Calculated properties

compound; case; method; remark; result
the aqueous equilibrium [Ce(C3H2O4)2(H2O)4]⁻ ⇌ [Ce(C3H2O4)2(OH)(H2O)2]²⁻ + H2O + H⁺; ligand, in any protonation state: malonate; ωB97M-V/C-PCM//B3LYP-D4 with no outer waters and a literature proton hydration energy; the same calculation in ωB97M-V/SMD missed its lab check; pK_a at 25 °C 10.5
the aqueous equilibrium [Pb(CH2N5)(H2O)4]⁺ ⇌ [Pb(CH2N5)(OH)(H2O)3] + H⁺; ligand, in any protonation state: 5-aminotetrazolate; ωB97M-V/C-PCM//B3LYP-D4 with no outer waters and a literature proton hydration energy; the same calculation in ωB97M-V/SMD missed its lab check; pK_a at 25 °C 5.1
loss of H⁺ from [GeF(H2O)2]⁺ to give [GeF(OH)(H2O)] in water; -; ωB97M-V/SMD//B3LYP-D4 with 12 explicit outer waters; "this method missed its lab check; the method's mean absolute error on like measurements is 1.6 log units"; "pK_a at 25 °C 0.4; standard reaction Gibbs energy at 25 °C 2.2 kJ/mol"
loss of H⁺ from [Mg(C2HO4)(H2O)4]⁺ to give [Mg(C2O4)(H2O)4] in water; ligand, in any protonation state: oxalate; r²SCAN-D4/SMD//B3LYP-D4 with no outer waters and a literature proton hydration energy; "the same calculation in ωB97M-V/SMD missed its lab check; the method's mean absolute error on like measurements is 4.0 log units"; pK_a at 25 °C 0.6
the aqueous equilibrium [Fe(C2H5O7P2)(H2O)4]⁻ ⇌ [Fe(C2H4O7P2)(H2O)4]²⁻ + H⁺; ligand, in any protonation state: 1-hydroxyethane-1,1-diphosphonate; ωB97M-V/C-PCM//B3LYP-D4 with no outer waters and a literature proton hydration energy; the same calculation in ωB97M-V/SMD missed its lab check; pK_a at 25 °C 13.5
loss of H⁺ from [Sr(C2HO4)(H2O)6]⁺ to give [Sr(C2O4)(H2O)6] in water; ligand, in any protonation state: oxalate; r²SCAN-D4/SMD//B3LYP-D4 with 12 explicit outer waters; "the same calculation in ωB97M-V/SMD missed its lab check; the method's mean absolute error on like measurements is 2.6 log units"; pK_a at 25 °C 1.0
loss of H⁺ from [Fe(C10H12N2O8)(H2O)]⁻ to give [Fe(C10H12N2O8)(OH)]²⁻ in aqueous solution; ligand, in any protonation state: ethylenediaminetetraacetate; PBE0-D3(BJ)/SMD//B3LYP-D4 with 12 explicit outer waters; "the same calculation in ωB97M-V/SMD missed its lab check; the method's mean absolute error on like measurements is 2.2 log units"; pK_a at 25 °C 9.6
loss of H⁺ from [Fe(C2H4NO2)(H2O)4]⁺ to give [Fe(C2H4NO2)(OH)(H2O)3] in water; ligand, in any protonation state: glycinate; ωB97M-V/SMD//B3LYP-D4 with no outer waters and a literature proton hydration energy; "this method missed its lab check; the method's mean absolute error on like measurements is 4.1 log units"; "pK_a at 25 °C 8.9; standard reaction Gibbs energy at 25 °C 51.0 kJ/mol"
aqueous-phase reaction Ag(C2H4NO2)(H2O)3 → Ag(C2H4NO2)(OH)⁻ + 2 H2O + H⁺; ligand, in any protonation state: glycinate; ωB97M-V/C-PCM//B3LYP-D4 with no outer waters and a literature proton hydration energy; the same calculation in ωB97M-V/SMD missed its lab check; pK_a at 25 °C 11.9
the aqueous equilibrium [Ce(C2O4)(H2O)6]²⁺ ⇌ [Ce(C2O4)(OH)(H2O)5]⁺ + H⁺; ligand, in any protonation state: oxalate; LC-ωPBE-D3(BJ)/SMD//B3LYP-D4 with no outer waters and a literature proton hydration energy; "the same calculation in ωB97M-V/SMD missed its lab check; the method's mean absolute error on like measurements is 4.1 log units"; pK_a at 25 °C -2.0
the aqueous equilibrium [Hf(C3H2O4)2(H2O)3] ⇌ [Hf(C3H2O4)2(OH)(H2O)2]⁻ + H⁺; ligand, in any protonation state: malonate; ωB97M-V/SMD//B3LYP-D4 with no outer waters and a literature proton hydration energy; "this method missed its lab check; the method's mean absolute error on like measurements is 4.1 log units"; "pK_a at 25 °C -1.4; standard reaction Gibbs energy at 25 °C -7.9 kJ/mol"
the aqueous equilibrium [Zn(CH2N5)2(H2O)4] ⇌ [Zn(CH2N5)2(OH)(H2O)]⁻ + 2 H2O + H⁺; ligand, in any protonation state: 5-aminotetrazolate; PBE0-D3(BJ)/SMD//B3LYP-D4 with no outer waters and a literature proton hydration energy; "the same calculation in ωB97M-V/SMD missed its lab check; the method's mean absolute error on like measurements is 4.1 log units"; pK_a at 25 °C 6.5
loss of H⁺ from [Ru(C6H4O2)2(H2O)2]⁻ to give [Ru(C6H4O2)2(OH)(H2O)]²⁻ in aqueous solution; ligand, in any protonation state: catecholate; ωB97M-V/SMD//B3LYP-D4 with 12 explicit outer waters; "this method missed its lab check; the method's mean absolute error on like measurements is 1.6 log units"; "pK_a at 25 °C 8.7; standard reaction Gibbs energy at 25 °C 49.7 kJ/mol"
the aqueous equilibrium [Pt(C2H4NO2)(H2O)2]⁺ ⇌ [Pt(C2H4NO2)(OH)(H2O)] + H⁺; ligand, in any protonation state: glycinate; DLPNO-CCSD(T)/CBS//B3LYP-D4 plus ωB97M-V/SMD solvation with no outer waters and a literature proton hydration energy; "the same calculation in ωB97M-V/SMD missed its lab check; the method's mean absolute error on like measurements is 4.4 log units"; pK_a at 25 °C 4.1
aqueous equilibrium [Ag(SO4)(H2O)3]⁻ ⇌ [Ag(SO4)(OH)]²⁻ + 2 H2O + H⁺; ligand, in any protonation state: sulfate; ωB97M-V/SMD//B3LYP-D4 with no outer waters and a literature proton hydration energy; "this method missed its lab check; the method's mean absolute error on like measurements is 4.1 log units; a structure keeps a stray imaginary mode"; "pK_a at 25 °C 11.0; standard reaction Gibbs energy at 25 °C 62.8 kJ/mol"
dissociation of [Sc(NH2OH)(H2O)6]³⁺ in water into [Sc(NH2O)(H2O)5]²⁺, H2O and H⁺; ligand, in any protonation state: hydroxylamine; ωB97M-V/SMD//B3LYP-D4 with no outer waters and a literature proton hydration energy; "this method missed its lab check; the method's mean absolute error on like measurements is 4.1 log units"; "pK_a at 25 °C -3.9; standard reaction Gibbs energy at 25 °C -22.2 kJ/mol"
loss of H⁺ from [Sn(C6H5O7)(H2O)]⁻ to give [Sn(C6H4O7)(H2O)]²⁻ in aqueous solution; ligand, in any protonation state: citrate; r²SCAN-D4/SMD//B3LYP-D4 with no outer waters and a literature proton hydration energy; "the same calculation in ωB97M-V/SMD missed its lab check; the method's mean absolute error on like measurements is 4.0 log units"; pK_a at 25 °C 8.4
acid–base equilibrium [Au(C2H8N2)(H2O)2]³⁺ ⇌ H⁺ + [Au(C2H8N2)(OH)(H2O)]²⁺ in aqueous medium; ligand, in any protonation state: ethylenediamine; LC-ωPBE-D3(BJ)/SMD//B3LYP-D4 with no outer waters and a literature proton hydration energy; "the same calculation in ωB97M-V/SMD missed its lab check; the method's mean absolute error on like measurements is 4.1 log units"; pK_a at 25 °C -8.7
acid ionization [Pd(SO4)(H2O)3](aq) ⇌ H⁺(aq) + [Pd(SO4)(OH)(H2O)2]⁻(aq); ligand, in any protonation state: sulfate; PBE0-D3(BJ)/SMD//B3LYP-D4 with 12 explicit outer waters; "the same calculation in ωB97M-V/SMD missed its lab check; the method's mean absolute error on like measurements is 2.2 log units"; pK_a at 25 °C 7.4
reaction [ScCl2(H2O)5]⁺ ⇌ [ScCl2(OH)(H2O)3] + H2O + H⁺ in aqueous solution; -; ωB97M-V/C-PCM//B3LYP-D4 with no outer waters and a literature proton hydration energy; the same calculation in ωB97M-V/SMD missed its lab check; pK_a at 25 °C -3.3
aqueous-phase deprotonation reaction [Ce(C2H7O7P2)(H2O)6]²⁺ → [Ce(C2H6O7P2)(H2O)6]⁺ + H⁺; ligand, in any protonation state: 1-hydroxyethane-1,1-diphosphonate; r²SCAN-D4/SMD//B3LYP-D4 with 12 explicit outer waters; "the same calculation in ωB97M-V/SMD missed its lab check; the method's mean absolute error on like measurements is 2.6 log units; Ce's f orbital was held fixed, which can move it by several kJ/mol"; pK_a at 25 °C -2.5
aqueous reaction [Ce(C10H12N2O8)(H2O)2]⁻ → [Ce(C10H12N2O8)(OH)]²⁻ + H2O + H⁺; ligand, in any protonation state: ethylenediaminetetraacetate; r²SCAN-D4/SMD//B3LYP-D4 with no outer waters and a literature proton hydration energy; "the same calculation in ωB97M-V/SMD missed its lab check; the method's mean absolute error on like measurements is 4.0 log units; Ce's f orbital was held fixed, which can move it by several kJ/mol"; pK_a at 25 °C 12.9
acid–base equilibrium [Ga(C2H3N3)2(H2O)4]³⁺ ⇌ H⁺ + [Ga(C2H3N3)2(OH)(H2O)3]²⁺ in aqueous medium; ligand, in any protonation state: 1,2,4-triazole; ωB97M-V/SMD//B3LYP-D4 with 12 explicit outer waters; "this method missed its lab check; the method's mean absolute error on like measurements is 1.6 log units; a structure keeps a stray imaginary mode"; "pK_a at 25 °C 0.0; standard reaction Gibbs energy at 25 °C 0.3 kJ/mol"
acid ionization [Y(C6H5O7)(H2O)5](aq) ⇌ H⁺(aq) + [Y(C6H4O7)(H2O)5]⁻(aq); ligand, in any protonation state: citrate; r²SCAN-D4/SMD//B3LYP-D4 with no outer waters and a literature proton hydration energy; "the same calculation in ωB97M-V/SMD missed its lab check; the method's mean absolute error on like measurements is 4.0 log units"; pK_a at 25 °C 13.4
reaction [Cd(C3H3O4)(H2O)5]⁺ + H2O = [Cd(C3H2O4)(H2O)6] + H⁺ in water; ligand, in any protonation state: malonate; ωB97M-V/C-PCM//B3LYP-D4 with no outer waters and a literature proton hydration energy; the same calculation in ωB97M-V/SMD missed its lab check; pK_a at 25 °C 5.7